[r2SCAN-D4//PBE0-D3(BJ)] gas-phase reaction GeCl4(SMe2) → GeCl4 + Me2S (remark: not checked against measurements; a ligand is only loosely held): bond dissociation enthalpy at 298 K = 11.6 kJ mol⁻¹
[r2SCAN-D4//PBE0-D3(BJ)] gas-phase reaction BCl2(OH) → BCl(OH) + Cl (remark: not checked against measurements): bond dissociation enthalpy at 298 K = 488.8 kJ mol⁻¹